At the DFT-HSE06 level, Pt2Zn3Sn2 (space group P63/mmc) shows a density of states within about 0.4 eV of the Fermi energy of 0.232 states/eV per atom.

At the DFT-r2SCAN level, YFe4As2 (space group P42/mnm) shows a net spin moment of 1.51 μ_B/atom.

According to DFT-HSE06, tetragonal Fr4NaLi3Te4 (space group No. 121) has a heat of formation of -1.12 eV per atom.

According to DFT-PBEsol, the orthorhombic Hg2Zn3Se5 (100) surface (space group No. 44) (6.2 Å slab) has a calculated minimum vertical band gap of 1.311 eV.

At the PBEsol+SOC level, a sheet of monoclinic V2MnBr6 (space group No. 12) (thickness 1 layer) (remark: not the ground state) shows a net spin moment of 1.22 μ_B/atom.

At the MVS level, Au_Ga in chromium gallium carbide MAX phase (substituted fraction x = 1/8) shows a density of states within about 0.4 eV of the Fermi energy of 0.718 states/eV per atom, a DOS spin polarization near E_F of 28.61 %, a cell spin magnetic moment of 14.16 μB and a maximum atom-resolved spin moment of 1.802 μB.

According to optPBE-vdW, V_Nb^{×} in orthorhombic Nb2CN (space group No. 36) (periodic cell with 32 atoms) has a density of states within about 0.4 eV of the Fermi energy of 0.476 states/eV per atom.

According to r²SCAN+SOC, monoclinic La3Pt2Ge4 (space group No. 12) has a density of states within about 0.4 eV of the Fermi energy of 0.472 states/eV per atom.